DFT results

| Formula | Space group | Case | Method | Remark | Result |
|---|---|---|---|---|---|
| BaAu2P4 | Immm | on the lattice of BaNi2P4 | DFT-PBEsol | - | average DOS within approximately ±0.2 eV of the Fermi level 0.374 states/eV per atom |
| Cs2SeN2 | R-3m | - | MACE-MPA-0 (machine-learned potential) | doubtful: it relaxed to a cell whose proportions differ from the given one's by over 8% | volume per atom 34 Å³/atom |
| TiZr3N2 | Amm2 | - | rSCAN | doubtful: it includes the strain energy of another functional's geometry | formation energy from the elements -1.4 eV per atom |
| AgBaSi6 | P4/mmm | using the BaAgGa6 cell parameters | HISS+SOC | - | computed energy gap 0.0 eV |
| SrAu2AgZn2 | P-3m1 | - | MACE-MPA-0 (machine-learned potential) | - | arithmetic mean of the Voigt and Reuss shear moduli 22.72 GPa; Young's modulus E in the Hill approximation 60.21 GPa; elastic stiffness constant C11 106.4 GPa; elastic stiffness constant C12 56.70 GPa; elastic stiffness constant C13 37.86 GPa; elastic stiffness constant C33 64.60 GPa |
| TiNbCr4 | F-43m | - | DFT-HSE06 | without LO-TO splitting | highest optical phonon frequency at Γ 422 cm-1 |
| wurtzite BeS | P63mc | at p = 4.5 GPa | HSEsol | - | computed lowest direct bandgap 6.172 eV |
| ZnHg3STe3 | R3m | (11-20) plane strained biaxially by +2.4% | DFT-r2SCAN | doubtful: the gap is so narrow that the bands may be crossed or inverted | computed energy gap 0.1 eV |
| La2Ba2Te3S | Cm | - | PET-OMAD-S (machine-learned potential) | - | K_0 47 GPa |
| CuWTi | P4/nmm | - | PET-MAD-S 1.6 (machine-learned potential) | - | K_0 169 GPa |
| AuCuBa2O4 | C2/m | - | CAM-B3LYP | - | computed lowest direct bandgap 5.949 eV; arithmetic mean of the Voigt and Reuss shear moduli 29.43 GPa; Young's modulus E in the Hill approximation 78.83 GPa; ν (Hill average) 0.339; longitudinal acoustic velocity (polycrystalline average) 4.130 km/s; v_t (polycrystal) 2.038 km/s |
| AlIn2Sc2N5 | R-3m | - | SOGGA | - | electron effective mass 0.43 mₑ |
| PbZrO4 | I-4m2 | using the ZrSnO4 cell parameters | DFT-r2SCAN | - | average distance from each atom to its closest neighbor 2.055 Å; average of the 6 shortest interatomic distances from the Pb site 2.110 Å |
| PbSn3Te2Se2 | Cmmm | - | optB88-vdW | - | formation energy from the elements -0.4 eV per atom |
| NaBC | P-6m2 | - | DFT-PBEsol | - | Debye temperature from elastic wave velocities 996.8 K |
| Ti2Na2O5 | C2/m | - | DFT-PBEsol | - | frequency of the lowest Γ-point optical mode (negative values denote imaginary frequencies) -61.02 cm-1; direction-averaged optical dielectric constant 3.688; orientationally averaged refractive index in the long-wavelength limit 1.920 |